When NH4AgWS4 (I-4) is calculated with r2SCAN+rVV10, the nearest neighbours (N–H) is 1.03 Å, the nearest neighbours (W–S) is 2.21 Å and the nearest neighbours (Ag–S) is 2.53 Å. We ran r2SCAN + spin-orbit coupling on electrons as charge carriers in KC6O3NH2Cl2 (P-1) (remark: The undoped crystal's own electrons and holes change the coefficient by 10 μV/K or more up to 10¹⁸ per cm³ at 900 K, and the second set's often at heavier doping and lower temperature too. Those values hang on the gap, and on giving electrons and holes the same relaxation time. r2SCAN usually makes a gap too narrow. HSE06 gives these bands a gap of 2.19 eV; The electrons are so heavy that they may hop rather than move in bands, which the calculation assumes) and found that its highest power factor over relaxation time (300 K) is 2.9 ×10¹⁰ W/(m K² s), its highest power factor over relaxation time (600 K) is 2.5 ×10¹⁰ W/(m K² s) and its highest power factor over relaxation time (900 K) is 1.9 ×10¹⁰ W/(m K² s). We ran r2SCAN meta-GGA on Zr5Sn3P (P6_3/mcm) and found that its rms displacement along one axis at 298 K (Zr) is 0.069 Å, its rms displacement along one axis at 298 K (Sn) is 0.071 Å and its rms displacement along one axis at 298 K (P) is 0.073 Å. We ran r2SCAN + spin-orbit coupling on electrons as charge carriers in CaAu2(SO4)4 (C2/m) (remark: The electrons are so heavy that they may hop rather than move in bands, which the calculation assumes) and found that its highest power factor over relaxation time (300 K) is 3.1 ×10¹⁰ W/(m K² s), its highest power factor over relaxation time (600 K) is 3.4 ×10¹⁰ W/(m K² s) and its highest power factor over relaxation time (900 K) is 3.6 ×10¹⁰ W/(m K² s). When AgInTeSe (Cc) (at 300 K) is calculated with r2SCAN+rVV10, the cubic forces at classical thermal displacements percent of harmonic is 24, the four phonon percent of heat carrying phonons scattering is 32 and the tunnelling percent of conductivity is 10. We ran r2SCAN meta-GGA on Y2ScInS6 (R3) and found that its mean longitudinal polar phonon is 40 meV. When SrCaIn4O8 (R3m) is calculated with r2SCAN meta-GGA, the rms displacement at 298 K (O, c) is 0.090 Å and the rms displacement at 298 K (O, perpendicular to c) is 0.088 Å. When α-HgS is calculated with r2SCAN and r2SCAN+rVV10, the largest Pockels coefficient is 4.99 pm/V, the largest n3r is 95.9 pm/V and the largest n3r over the permittivity along the field is 6.48 pm/V.